DFT results

According to PET-MAD-S 1.6 (machine-learned potential), orthorhombic VW$_{3}$(010) surface [Cmmm] (6.7 Å thick layer) has an E$_{surf}$ of 3.45 J/m^2. At the PBE level, the (110) surface of Ni2CuAl [Pmm2] (6.2 Å film) (remark: doubtful: it includes the strain energy of another functional's geometry) shows an E$_{surf}$ of 1.37 J/m^2. According to vdW-DF-cx, orthorhombic TiSi(100) surface [Cmmm] (9.1 Å thick layer) (remark: doubtful: it includes the strain energy of another functional's geometry) has an E$_{surf}$ of 2.01 J/m^2. According to PET-OMat-S (machine-learned potential), monoclinic CoNiAl$_{2}$(001) surface [P2$_{1}$] (13.7 Å thick layer) has an E$_{surf}$ of 2.46 J/m^2. At the LDA level, the (010) surface of VCr3B3C [Amm2] (7.3 Å film) (remark: doubtful: it includes the strain energy of another functional's geometry) shows an E$_{surf}$ of 4.35 J/m^2. At the PBEsol level, hexagonal Ru$_{3}$Ga(0001) surface [P6$_{3}$/mmc] (6.5 Å thick layer) shows an E$_{surf}$ of 1.90 J/m^2. At the PET-OMat-S (machine-learned potential) level, tetragonal NiCoPtAl$_{3}$(110) surface [P4mm] (4.1 Å thick layer) shows an E$_{surf}$ of 1.66 J/m^2. According to LDA, monoclinic ordered Al$_{0.25}$Ga$_{0.75}$As(010) surface [Cm] (7.9 Å thick layer) has an E$_{surf}$ of 0.73 J/m^2. At the PBE level, cubic K$_{2}$SiF$_{6}$(110) surface [Fm-3m] (8.6 Å thick layer) (remark: doubtful: it includes the strain energy of another functional's geometry) shows an E$_{surf}$ of 0.35 J/m^2. According to PBEsol, orthorhombic HInO$_{2}$(100) surface [Pmn2$_{1}$] (6.6 Å thick layer) has an E$_{surf}$ of 1.18 J/m^2. At the WC level, the (11-20) surface of Mg2Zn2S3Se [P3m1] (9.8 Å film) shows an E$_{surf}$ of 0.57 J/m^2. At the MACE-MPA-0 (machine-learned potential) level, the (100) surface of tetragonal WSi2 [I4/mmm] (6.5 Å film) shows an E$_{surf}$ of 2.72 J/m^2. At the LDA level, monoclinic GaNbO$_{4}$(100) surface [C2/m] (6.0 Å thick layer) (remark: doubtful: it includes the strain energy of another functional's geometry) shows an E$_{surf}$ of 0.79 J/m^2. At the PBEsol level, orthorhombic HfO$_{2}$(010) surface [P2$_{1}$2$_{1}$2] (10.3 Å thick layer) shows an E$_{surf}$ of 2.95 J/m^2. At the PBEsol level, monoclinic ordered Zr$_{0.5}$Hf$_{0.5}$Si(010) surface [P2$_{1}$/m] (7.5 Å thick layer) shows an E$_{surf}$ of 2.08 J/m^2. According to PBE, tetragonal ordered Sn$_{0.5}$Si$_{0.5}$O$_{2}$(100) surface [P-42$_{1}$m] (9.1 Å thick layer) has an E$_{surf}$ of 0.74 J/m^2. According to PBEsol, tetragonal CoAgAl$_{2}$(110) surface [P4mm] (6.8 Å thick layer) has an E$_{surf}$ of 1.24 J/m^2. According to PET-OMAD-S (machine-learned potential), a (001)-oriented surface of clausthalite (PbSe) (9.2 Å thick layer) has an E$_{surf}$ of 0.28 J/m^2. At the PBE level, trigonal KNaGe$_{7}$(11-20) surface [P3m1] (12.6 Å thick layer) shows an E$_{surf}$ of 0.25 J/m^2. According to PBEsol, tetragonal ordered Ge$_{0.5}$Si$_{0.5}$O$_{2}$(100) surface [P-42$_{1}$m] (6.5 Å thick layer) has an E$_{surf}$ of 1.16 J/m^2. According to PBEsol, monoclinic HfSnO$_{4}$(010) surface [P2$_{1}$/m] (5.2 Å thick layer) has an E$_{surf}$ of 1.71 J/m^2. According to MACE-MPA-0+D3(BJ) (machine-learned potential), alpha-cristobalite SiO$_{2}$(001) surface [P4$_{1}$2$_{1}$2] (10.6 Å thick layer) has an E$_{surf}$ of 2.09 J/m^2. As measured, SiO2 (amorphous) has a mean surface energy of 0.26 J/m² (296 K, total surface energy, anhydrous, heat of solution). At the PBE level, monoclinic ordered CoGe$_{0.5}$Si$_{0.5}$(100) surface [P2$_{1}$] (17.9 Å thick layer) (remark: doubtful: it includes the strain energy of another functional's geometry) shows an E$_{surf}$ of 1.37 J/m^2. At the LDA level, tetragonal YB$_{4}$(100) surface [P4/mbm] (7.0 Å thick layer) shows an E$_{surf}$ of 2.83 J/m^2. At the PBE level, tetragonal HfNbCN(110) surface [P4/mmm] (9.0 Å thick layer) shows an E$_{surf}$ of 1.45 J/m^2. According to PET-OMat-S (machine-learned potential), the (100) surface of Nb3MoCN2 [I4mm] (8.7 Å film) has an E$_{surf}$ of 1.26 J/m^2. At the PET-OMat-S (machine-learned potential) level, wurtzite InP(10-10) surface [P6$_{3}$mc] (10.9 Å thick layer) shows an E$_{surf}$ of 0.51 J/m^2. In experiments on InP (F-43m), the surface energy is 0.86 J/m² ((110) face, fracture surface energy). According to PET-OMat-S (machine-learned potential), rhombohedral InBP$_{2}$(11-20) surface [R3m] (7.3 Å thick layer) has an E$_{surf}$ of 0.14 J/m^2. According to PBEsol, orthorhombic ordered In$_{0.4}$Al$_{0.6}$P$_{0.2}$As$_{0.8}$(010) surface [Imm2] (6.2 Å thick layer) has an E$_{surf}$ of 0.78 J/m^2. At the PW91 level, trigonal B$_{3}$As$_{2}$Sb(11-20) surface [P3m1] (7.0 Å thick layer) (remark: doubtful: it includes the strain energy of another functional's geometry) shows an E$_{surf}$ of 1.20 J/m^2. At the optB88-vdW level, rhombohedral Ba$_{2}$SrPt$_{3}$Sb$_{3}$(10-10) surface [R32] (6.8 Å thick layer) (remark: doubtful: it includes the strain energy of another functional's geometry) shows an E$_{surf}$ of 0.86 J/m^2. According to r²SCAN, hexagonal LiAg$_{3}$(0001) surface [P6$_{3}$/mmc] (11.7 Å thick layer) has an E$_{surf}$ of 0.85 J/m^2.